DFT results

silanol-terminated alpha-cristobalite SiO<sub>2</sub> (101) surface, 4.9 OH nm⁻², all single silanols, etch step (*NH)3SiF + H(g) → (*NH)2SiF• + *NH2 (H• breaking the Si-N back bond, from the N side; NH in place of three of the site's O neighbours), 1.63 nm² cell / rev-vdW-DF2//r2SCAN+rVV10 (remark: not checked against measurements) / adsorption energy before reaction (negative if bound): -0.06 eV / reaction energy (from the separated reactants to the product): 0.08 eV
Si(100)-(2×1), with one H on each dimer atom, etch step (*Si)2(*SiH)SiH + HCl(g) → (*Si)2SiHCl + *SiH2 (HCl breaking the Si-Si dimer bond), 1.18 nm² cell / RPBE//r2SCAN+rVV10 (remark: not checked against measurements) / adsorption energy before reaction (negative if bound): 0.08 eV / reaction energy (from the separated reactants to the product): -0.43 eV
clean Ge(001)-2×1, reaction BH3(g) → BH2* + H* (dissociative adsorption) at the two atoms of one dimer (bare Ge and bare Ge), 2.56 nm² cell / RPBE//r2SCAN+rVV10 (remark: not checked against measurements) / adsorption energy before reaction (negative if bound): -0.88 eV
otherwise H-terminated 4H-SiC(0001) with bilayer steps, reaction H(g) + CH3* → CH2* + H2(g) (abstraction by a radical) at a surface C atom at a step's edge, a neighbouring C bears H, 2.62 nm² cell / RPBE//r2SCAN+rVV10 (remark: not checked against measurements) / adsorption energy before reaction (negative if bound): 0.08 eV / reaction energy (from the separated reactants to the separated products): -0.53 eV / reaction energy (from the separated reactants to the adsorbed products, before desorption): -0.52 eV / desorption energy of the gaseous product: -0.01 eV